First-principles data

compound; space group; theory; result
Ba3In2Ge4 (barium indium germanide); C2/m; r2SCAN; "plasma frequency 3.20 eV; rms Fermi velocity 5.20 ×10⁵ m/s; resistivity times mean free path 25.8 ×10⁻¹⁶ Ω m²; lowest plasma frequency 2.84 eV; highest plasma frequency 3.59 eV; resistivity times mean free path along best axis 21.0 ×10⁻¹⁶ Ω m²"
MgSiSe3; P21/c; HSE06; "theoretical least direct gap 2.93 eV; theoretical band gap with spin-orbit coupling 2.77 eV"
RaFeAtO6; P312; r2SCAN+U; "theoretical least direct gap 0.92 eV; theoretical band gap with spin-orbit coupling 0.91 eV"
orthorhombic La2CoO4; Cmce; r2SCAN+U; "electron mass (along c) 0.78 m_e; electron mass (along a) 1.2 m_e; electron mass (along b) 3.1 m_e"
CeCo9Si4 (cerium cobalt silicide); I4/mcm; r2SCAN; "resistivity times mean free path along worst axis 34.9 ×10⁻¹⁶ Ω m²; spin polarisation of current 98 %"
intermetallic CaMgPtSn; Amm2; r2SCAN; "unscreened plasma energy of free electrons 3.78 eV; least unscreened plasma energy over polarisations 2.90 eV; lowest plasmon 12.51 eV; plasmonic quality −ε1/ε2 at 633 nm 0.07; sunlight absorbed by an opaque piece 44 %; daylight through a 10 nm film 32 %"
La2Pd4ZnSi3 (lanthanum palladium zinc silicide); P-4m2; r2SCAN; "width of hyperbolic range 0.00 eV; mean interband ε2 from 800 to 2500 nm 34"
C14H20MnN2O14; P-1; r2SCAN+U+rVV10; "other spins edge below the valence band top 1.32 eV; other spins edge above the conduction band bottom 0.00 eV"